We ran PBEsol on rhombohedral HfTiCN (R3m, rhombohedral) and found that its ρ_calc is 9.74 g/cm³, its energy relative to the most stable decomposition products is 54 meV per atom and its Fermi-level density of states is 0.31 per eV per atom.

When rhombohedral Ba2NiPtO6 (R-3m, rhombohedral) is calculated with r²SCAN+U, the cell volume per atom is 13.7 Å^3/atom.

We ran r2SCAN on hexagonal Hf2CN (20-21) (P63/mmc, hexagonal) and found that its surface energy σ is 2.33 J m⁻².

When monoclinic Be2B2PN5 (321) (C2, monoclinic) is calculated with r2SCAN (remark: may be polar), the surface energy σ is 2.57 J m⁻².

When Cs2Sc3MgIr8Al2Ge2 (I4/mmm) is calculated with r²SCAN+rVV10, the heat of formation is -0.67 eV/atom.

When monoclinic Ga3AsS3 (Cc, monoclinic) is calculated with r²SCAN+rVV10, the bulk modulus is 45 GPa.

When chalcopyrite ZnSnAs2 is calculated with r²SCAN+rVV10, the ρ_calc is 5.55 g/cm³, the energy relative to the most stable decomposition products is -98 meV per atom and the cohesion energy is 3.07 eV/atom. In the lab, it shows a density of 5.53 g/cm³ (298 K, pycnometry).

When NaAgGeSeS2 (Cc) is calculated with r²SCAN+rVV10, the cell volume per atom is 22.8 Å^3/atom.

We ran r2SCAN on tetragonal W3Ni12Ge (P4/mmm, tetragonal) and found that its cell volume per atom is 11.5 Å^3/atom.

When monoclinic BaBeSiO2F4 (P21/m, monoclinic) is calculated with r2SCAN, the cell volume per atom is 14.3 Å^3/atom.

When monoclinic Hg3CdIn3Ga3Sn4P14 (C2, monoclinic) is calculated with DD-r²SCANH with spin-orbit coupling, the theoretical electronic band gap is 1.17 eV.

When trigonal TlNi2GeO3(AsO4) (P-3, trigonal) is calculated with r²SCAN+U+rVV10, the heat of formation is -1.46 eV/atom.

We ran HSE06 on monoclinic RbKTiO2(O2) (Cc, monoclinic) and found that its net magnetic moment μ is 0.00 μB/atom.

We ran r²SCAN+D4 on rhombohedral Sb7Te (R3m, rhombohedral) and found that its bulk modulus is 36 GPa.

When orthorhombic In(OH)S (Cmc21, orthorhombic) is calculated with HSE06+D3, the theoretical E_g (direct) is 1.90 eV, the theoretical band gap with SOC is 1.87 eV, the ρ_calc is 4.88 g/cm³ and the energy relative to the most stable decomposition products is 58 meV per atom.

We ran r²SCAN+rVV10 on Cu2MgSiTe4 (Pc) and found that its theoretical E_g (direct) is 1.01 eV.

When the (102) surface of Cd2PI (I-42d) is calculated with r2SCAN, the surface energy σ is 0.39 J m⁻².

When Be5Al6Si5As16 (P-4) is calculated with HSE06, the theoretical electronic band gap is 1.25 eV.

When Ta4MnAl7 (R-3m) is calculated with r2SCAN, the RMS Fermi velocity v_F,rms is 3.62 10⁵ m/s, the plasma frequency along the a axis is 2.83 eV, the Drude plasma frequency for E ∥ b is 2.83 eV and the ω_p (E ∥ c) is 2.03 eV.

We ran r²SCAN+rVV10 on orthorhombic Er2RhSi2B (Fddd, orthorhombic) and found that its ρ_calc is 8.24 g/cm³, its energy relative to the most stable decomposition products is 165 meV per atom and its Fermi-level density of states is 0.47 per eV per atom.

When hexagonal MgMnMo3O8 (P63mc, hexagonal) is calculated with r²SCAN+U, the net magnetic moment μ is 0.00 μB/atom.

We ran r2SCAN on cubic Nb5Ru3 (111) (Im-3m, cubic) and found that its surface energy σ is 2.70 J m⁻².

When trigonal Sc2Ta3Hg2C4 (0001) (P-3m1, trigonal) is calculated with r2SCAN, the vacuum work function is 4.22 eV.

When trigonal Ti5Nb4Pt6B18 (P-3m1, trigonal) is calculated with r2SCAN, the heat of formation is -0.75 eV/atom.